Simulation summary

Crystal; Symmetry; Method; E_form [eV atom⁻¹]
RuIrGeSi; P4mm, no. 99; optB88-vdW; -0.13